Q: What does PBEsol on r2SCAN geometries give for an additional nickel atom in the amorphous Y2Si2O7 matrix (charge +3, Fermi level at the gap centre, ⟨lowest-energy site⟩ averaged over the simulation cells) (remark: not checked against measurements; a learned potential made the glass)?
A: The solution energy with bulk nickel as the reference state is 4.06 eV and the dissolution energy with respect to a free Ni atom is -1.40 eV.

Q: What does optB86b-vdW on r2SCAN geometries give for a Cd substitutional on Si (Cd_{Si}) in IrSi (iridium monosilicide) (Pnma, no. 62) (Δμi ≤ 0 and vacancy E_f ≥ 0 as the only bounds on the rich limits, no limits from other compounds) (remark: not checked against measurements)?
A: The defect formation energy of dissolved Cd, Ir-rich chemical potentials, bulk Cd reference is 1.37 eV and the defect formation energy of dissolved Cd, Si-rich chemical potentials, bulk Cd reference is 2.66 eV.

Task: estimate the r2SCAN meta-GGA result for interstitial S in Ti (P63/mmc) (most stable site, S next to 6 Ti, S taken from H2S with release of H2) (remark: not checked against measurements).
Answer: dissolution energy neglecting zero-point vibrations -1.85 eV and dissolution energy including zero-point vibrational energy -1.92 eV

Task: estimate the RPBE on r2SCAN geometries result for a Ga substitutional on Al (Ga_{Al}) in NbAl3 (niobium trialuminide) (I4/mmm, no. 139) (most stable of the symmetry-inequivalent sites) (remark: not checked against measurements).
Answer: Ga impurity formation energy, referenced to bulk Ga and bulk Al 0.11 eV

Task: estimate the r2SCAN+rVV10 on r2SCAN geometries result for one excess Ir atom in organosilicate low-k dielectric (SiCOH) with 1/4 of bridges as CH2 (charge +3, Fermi level at the gap centre, ⟨lowest-energy site⟩ averaged over the simulation cells) (remark: not checked against measurements; the glass is a bond-switching model).
Answer: solution energy with bulk iridium as the reference state 11.53 eV and dissolution energy with respect to a free Ir atom 3.96 eV

Q: What does r2SCAN meta-GGA give for an additional indium atom in the amorphous Zn2SiO4 matrix (charge +3, Fermi level at the gap centre, ⟨lowest-energy site⟩ averaged over the simulation cells) (remark: not checked against measurements; a learned potential made the glass)?
A: The solution energy with bulk indium as the reference state is -0.98 eV and the dissolution energy with respect to a free In atom is -3.38 eV.

Task: estimate the RPBE on rescaled r2SCAN geometries result for one N atom captured by the Ti monovacancy in Ti5Si3 (pentatitanium trisilicide) (P63/mcm, no. 193) (lowest of the inequivalent Ti sites, N coordinated by 5 Ti, vacancy formation included, N from NH3 releasing H2, removed Ti referenced to the pure element) (remark: not checked against measurements; a site further from the vacancy may bind it more).
Answer: dissolution energy neglecting zero-point vibrations 1.36 eV and solution energy including r2SCAN zero-point energy 0.94 eV

Task: estimate the RPBE on rescaled r2SCAN geometries result for a B interstitial defect (B_{i}) in MoSi2 (moly disilicide) (I4/mmm, no. 139) (lowest-energy site, B coordinated by 4 Si and 4 Mo, referenced to α-rhombohedral B) (remark: not checked against measurements).
Answer: dissolution energy neglecting zero-point vibrations 2.05 eV

Q: What does r2SCAN meta-GGA give for a vanadium substitutional on Ti in TiAl3 (titanium trialuminide) (I4/mmm, no. 139) (Δμi ≤ 0 and vacancy E_f ≥ 0 as the only bounds on the rich limits, no limits from other compounds) (remark: not checked against measurements)?
A: The defect formation energy of dissolved V, Ti-rich chemical potentials, bulk V reference is 0.48 eV and the defect formation energy of dissolved V, Al-rich chemical potentials, bulk V reference is -1.26 eV.

Task: estimate the RPBE on r2SCAN geometries result for a Fe substitutional on Ta (Fe_{Ta}) in tantalum nitride (Ta4N5) (I4/m, no. 87) (remark: not checked against measurements).
Answer: Fe impurity formation energy, referenced to bulk Fe and bulk Ta 2.51 eV

Q: What does optB86b-vdW on r2SCAN geometries give for Be on C's site in MoC (P-6m2) (rich limits set by the pure elements or spontaneous vacancies, ignoring other compounds) (remark: not checked against measurements)?
A: The defect formation energy of dissolved Be, Mo-rich chemical potentials, bulk Be reference is 2.61 eV and the defect formation energy of dissolved Be, C-rich chemical potentials, bulk Be reference is 3.06 eV.

Q: What does PBEsol on r2SCAN geometries give for Mn on C's site in HfC (Fm-3m) (remark: not checked against measurements)?
A: The dissolution energy of Mn with bulk Mn and diamond as reference states is 6.45 eV.

Q: What does PBEsol on r2SCAN geometries give for a Hf interstitial defect (Hf_{i}) in tantalum nitride (Ta5N6) (P63/mcm, no. 193) (remark: not checked against measurements; it pushes an atom of Ta off its site)?
A: The E_sol(Hf) vs. bulk Hf is -0.37 eV.

Task: estimate the RPBE on r2SCAN geometries result for La on Si's site in RhSi (Pnma) (remark: not checked against measurements; may not be converged with the cell's size).
Answer: La impurity formation energy, referenced to bulk La and bulk Si 2.81 eV

Task: estimate the RPBE on r2SCAN geometries result for a Re substitutional on Au (Re_{Au}) in AuAl2 (gold dialuminide) (Fm-3m, no. 225) (remark: not checked against measurements).
Answer: Re impurity formation energy, referenced to bulk Re and bulk Au 1.77 eV

Q: What does DD-PBE0 on r2SCAN geometries give for an extra Rh atom in amorphous SiOₓ with x = 1.5 (charge +3, Fermi level at mid-gap, mean over cells' lowest sites) (remark: not checked against measurements; the glass is a bond-switching model; the glass settled further in some cells)?
A: The dissolution energy with respect to a free Rh atom is 2.71 eV.

Q: What does r2SCAN meta-GGA give for an additional iridium atom in the amorphous ZrSiO4 matrix (charge +2, Fermi level at the gap centre, ⟨lowest-energy site⟩ averaged over the simulation cells) (remark: not checked against measurements; a learned potential made the glass)?
A: The solution energy with bulk iridium as the reference state is 3.24 eV and the dissolution energy with respect to a free Ir atom is -3.87 eV.

Task: estimate the PBEsol on rescaled r2SCAN geometries result for one Br atom captured by the Si monovacancy in VSi2 (vanadium disilicide) (P6222, no. 180) (Br neighbouring 5 V and 9 Si, vacancy creation included, Br from HBr precursor giving off H2, Si removed to its elemental phase) (remark: not checked against measurements).
Answer: dissolution energy neglecting zero-point vibrations 3.66 eV and solution energy including r2SCAN zero-point energy 3.67 eV

Q: What does HSE06 on r2SCAN geometries give for an additional yttrium atom in the amorphous AlN matrix (charge +3, Fermi level at the gap centre, ⟨lowest-energy site⟩ averaged over the simulation cells) (remark: not checked against measurements; a learned potential made the glass)?
A: The dissolution energy with respect to a free Y atom is -4.42 eV.

Task: estimate the r2SCAN on r2SCAN+rVV10 geometries result for one triplet O2 molecule in Ga2O3 (amorphous) (site of lowest insertion energy in one supercell, nearest atom of the unperturbed glass 2.13 Å from its center, tightest contact O–O 2.50 Å) (remark: not checked against measurements; a learned potential made the glass; bonds of the glass change; the search can miss sites where the gas takes an electron or reacts).
Answer: E(host + dissolved gas) − E(host) − E(free gas) 0.94 eV

Q: What does rev-vdW-DF2 on r2SCAN+rVV10 geometries give for one N2 molecule in amorphous InGaZnO4 (at one cell's lowest site, centred 2.06 Å from the nearest atom of the undisturbed glass, closest contact N to Zn 2.29 Å) (remark: not checked against measurements; a learned potential made the glass; bonds of the glass change)?
A: The E(host + dissolved gas) − E(host) − E(free gas) is 1.79 eV.

Q: What does PBEsol on r2SCAN geometries give for a Zn interstitial defect (Zn_{i}) in Ni3Si (trinickel silicide) (Pm-3m, no. 221) (remark: not checked against measurements; it pushes an atom of Ni off its site)?
A: The E_sol(Zn) vs. bulk Zn is 3.89 eV.

Task: estimate the r2SCAN meta-GGA result for interstitially incorporated Mg in H-containing amorphous SiOCN (11% H) (for q = 0, averaged over cells with only the lowest-energy site of each counted) (remark: not checked against measurements; the glass is a bond-switching model; the glass settled further in some cells).
Answer: solution energy with bulk magnesium as the reference state -0.26 eV and dissolution energy with respect to a free Mg atom -1.97 eV

Task: estimate the optB86b-vdW on r2SCAN geometries result for a substitutional Ca dopant (Ca_{Nb}) in Nb (columbium) (Im-3m, no. 229) (remark: not checked against measurements).
Answer: E_sol(Ca) vs. bulk Ca 2.48 eV